DFT results

Within r2SCAN, FeYGe₃ (space group I4mm, no. 107) is found to have a Curie Weiss temperature of 104 K.

Within r2SCAN + SOC, HfMnRuRh (space group F-43m) is found to have an orbital moments (spins along [110], Ru) of 0.004 μB and an orbital moments (spins along [110], Rh) of 0.022 μB.

Within r2SCAN + SOC, CrZnMg₁₄O₁₆ (space group Pmmm, no. 47) is found to have an orbital moments (spins along a, Cr) of -0.016 μB.

Al₅Fe₂Hf₄ (space group P2/m, no. 10) was studied in r2SCAN, where its Curie temperature equals 232 K, its spin wave stiffness equals 836 meV Å² and its exchange stiffness equals 2.9 pJ/m.

Within r2SCAN, RuMnCrSi (space group I4̄m2, no. 119) is found to have an electrons per atom (filled shells, Si 3p) of 3.1 and a band centre from the Fermi level (filled shells, Si 3p) of -4.13 eV.

Within r2SCAN, Sm₃ONSe₂ (space group C2/m, no. 12) is found to have an energy of formation of -2.52 eV per atom.

Within DD-RSH-CAM, Ge on the Mo site in molybdenite (MoS₂) (space group P6₃/mmc, no. 194) (remark: further charges may be stable) is found to have a transition level above valence band (0/-1) of 0.28 eV, a transition level below conduction band (0/-1) of 1.07 eV, a transition level above valence band (-1/-2) of 0.87 eV and a transition level below conduction band (-1/-2) of 0.48 eV.

Bi₃Sr₃Ba₂ (space group P6₃/mcm, no. 193) was studied in r2SCAN+rVV10, where its electrons outside the atoms per formula unit equals 0.23.